Computed values

As measured, PbTe (Fm-3m) has a bulk modulus of 41 GPa (cubic, 293 K, polycrystal average from single-crystal data). PET-OMAD-S (machine-learned potential) gives rocksalt lead(II) telluride a bulk modulus of 40 GPa. HSE06 gives BaSr2Mg (space group P4/mmm) a bulk modulus of 13 GPa. PET-MAD-S 1.6 (machine-learned potential) predicts that monoclinic BCd$_2$ClN$_2$ (space group #15) has a bulk modulus of 63 GPa. PBEsol predicts that monoclinic monocalcium gallate (space group #11) has a bulk modulus of 143 GPa. PBEsol gives tetragonal AgHfZr (space group #107) a bulk modulus of 119 GPa. GAM predicts that Ga6P2AsSb3 (space group P3m1) has a bulk modulus of 49 GPa. SevenNet-0 (machine-learned potential) gives trigonal MoTa$_5$ (space group #164) a bulk modulus of 204 GPa. PBEsol gives YAg2Zn2 (space group I4/mmm) a bulk modulus of 91 GPa. As measured, TiB2 (P6/mmm) has a bulk modulus of 252 GPa (hexagonal, from single-crystal elastic constants). PET-OMAD-S (machine-learned potential) gives AlB2-type titanium diboride a bulk modulus of 242 GPa. PBEsol predicts that hexagonal As$_2$Ti$_6$Zn (space group #189) has a bulk modulus of 143 GPa. PBEsol gives SnSi5C6 (space group P3m1) a bulk modulus of 201 GPa. SevenNet-0 (machine-learned potential) gives tetragonal AsBaMn$_2$N (space group #107) a bulk modulus of 78 GPa.